First-principles data

crystal, symmetry, system, functional, remark, defect formation enthalpy ΔHf [eV]
BaYCu₂Ge₂, P3̄m1, "neutral barium-on-yttrium antisite (Ba_Y), 24-atom simulation cell, with respect to the elemental phases", DFT-LDA, doubtful: it includes the strain energy of another functional's geometry, 2.37
Mn₂AgSnSe₄, I4̄2m, "neutral manganese vacancy (V_Mn), 32-atom simulation cell, with respect to the elemental phases", PET-OMat-S (machine-learned potential), -, 0.51
ScNi₅Ga₇, C2, "neutral scandium-on-gallium antisite (Sc_Ga) (next to 5 Ga, 5 Ni and 2 Sc), 26-atom simulation cell, with respect to the elemental phases", r2SCAN meta-GGA, -, 0.18
In₄BiTe₃, I4/mmm, "neutral tellurium vacancy (V_Te) (site 2 of 2), 32-atom simulation cell, with respect to the elemental phases", AM05, doubtful: it includes the strain energy of another functional's geometry, 1.54
LaRhGe₂, Cmcm, "neutral lanthanum vacancy (V_La), 32-atom simulation cell, with respect to the elemental phases", r2SCAN+rVV10, doubtful: it includes the strain energy of another functional's geometry, 5.16
Li2NiO6I, R3, "neutral Ni vacancy, 40-atom cell, from the pure elements", r2SCAN meta-GGA, -, 4.82
Ga₆PAs₂Sb₃, P3m1, "neutral antimony-on-arsenic antisite (Sb_As) (site 1 of 2), 36-atom simulation cell, with respect to the elemental phases", HSE06 hybrid DFT, doubtful: it includes the strain energy of another functional's geometry, 0.34
PtPd₃Au₂, P4/mmm, "neutral palladium-on-gold antisite (Pd_Au), 24-atom simulation cell, with respect to the elemental phases", r2SCAN-L, doubtful: it includes the strain energy of another functional's geometry, 0.03
Sn2Ge2STe3, R3m, "neutral Sn vacancy (3-fold site), 32-atom cell, from the pure elements", r2SCAN meta-GGA, doubtful, 0.36
Y₂Fe₃Al, R3̄m, "neutral yttrium vacancy (V_Y), 24-atom simulation cell, with respect to the elemental phases", DFT (PBEsol), -, 1.70
Mg2Ir5CoB2, P4/mbm, "neutral Co vacancy, 40-atom cell, from the pure elements", r2SCAN meta-GGA, -, 1.44
Cd₄Hg₂SSe₅, R3, "neutral fluorine at an interstitial site (Fᵢ), 24-atom simulation cell, with respect to the elemental phases", r2SCAN+D3(BJ)-ATM, -, -1.84
MgTi₄InC₂, P6̄m2, "neutral indium-on-magnesium antisite (In_Mg), 32-atom simulation cell, with respect to the elemental phases", BLYP, doubtful: it includes the strain energy of another functional's geometry, -0.92
TiMoPd₆, Pmm2, "neutral palladium vacancy (V_Pd) (site 3 of 4), 32-atom simulation cell, with respect to the elemental phases", r2SCAN+SOC, doubtful: it includes the strain energy of another functional's geometry, 1.91
RhPt, I4₁/amd, "neutral platinum vacancy (V_Pt), 32-atom cell, Pt-rich growth conditions", r2SCAN+SOC, doubtful: it includes the strain energy of another functional's geometry, 1.41
CaCu₂Ge, P6₃/mmc, "neutral boron at an interstitial site (Bᵢ), 32-atom simulation cell, with respect to the elemental phases", r2SCAN meta-GGA, -, 1.50
AuInTe2, "Pbcn, No. 60", "neutral Te antisite on the Au site, 32-atom cell, from the pure elements", r2SCAN+D3(BJ)-ATM, doubtful, 0.64
Ca₃Au₄Ge₂, C2/m, "neutral gold vacancy (V_Au) (9-fold site), 36-atom simulation cell, with respect to the elemental phases", r2SCAN meta-GGA, -, 1.47
Sb₆STe₈, -, "neutral tellurium vacancy (V_Te) (site 2 of 3) in a sheet, 30-atom simulation cell, with respect to the elemental phases", r2SCAN+D3(BJ), doubtful: it includes the strain energy of another functional's geometry, 1.49
Hf₁₀PtSb₅, C2, "neutral hafnium vacancy (V_Hf) (6-fold site), 32-atom simulation cell, with respect to the elemental phases", DFT (PBEsol), -, 1.73
YVN2, P63/mmc, "neutral Y-on-V antisite, 32-atom cell, from the pure elements", SevenNet-0 (machine-learned potential), -, 0.02
Rb₂CdPb, Cmcm, "neutral native rubidium interstitial (Rbᵢ), 32-atom simulation cell, with respect to the elemental phases", vdW-DF3-opt1, doubtful: it includes the strain energy of another functional's geometry, 0.55
NaCuS, P63/mmc, "neutral Na-on-Cu antisite, 24-atom cell, from the pure elements", HSE06 hybrid DFT, -, 0.06
AuAg₁₄Zn, Amm2, "neutral silver vacancy (V_Ag) (site 5 of 7), 32-atom simulation cell, with respect to the elemental phases", SOGGA, doubtful: it includes the strain energy of another functional's geometry, 1.23
In4AlAs5, Cm, "neutral Li interstitial, 30-atom cell, from the pure elements", PBEsol+D3(BJ), doubtful: it includes the strain energy of another functional's geometry, -0.26
La2Pd3AuAs4, P-4m2, "neutral O interstitial, 30-atom cell, from the pure elements", MACE-MPA-0 (machine-learned potential), -, -1.89
HgO (mercuric oxide), C2/c, "neutral mercury vacancy (V_Hg), 36-atom cell, Hg-rich growth conditions", PET-MAD-S 1.6 (machine-learned potential), doubtful: it includes the strain energy of another functional's geometry, 2.52
SrCaZn2Si2, P-3m1, "neutral Si interstitial, 24-atom cell, from the pure elements", SevenNet-0 (machine-learned potential), -, 1.28
Mg₆GaAl, P4/mmm, "neutral gallium-on-aluminum antisite (Ga_Al), 64-atom simulation cell, with respect to the elemental phases", PET-OMat-S (machine-learned potential), -, -0.34
SrSnO₃ (strontium stannate), C222₁, "neutral strontium vacancy (V_Sr) (5-fold site), 40-atom simulation cell, with respect to the elemental phases", r2SCAN meta-GGA, -, 9.39
Ba2CuGa7, P4mm, "neutral Ba vacancy (next to 4 Cu and 12 Ga), 30-atom cell, from the pure elements", WC, doubtful: it includes the strain energy of another functional's geometry, 3.87
Ga₃Al₄N₇, C2/m, "neutral aluminum vacancy (V_Al) (site 1 of 2), 42-atom simulation cell, with respect to the elemental phases", PET-OMat-S (machine-learned potential), -, 6.70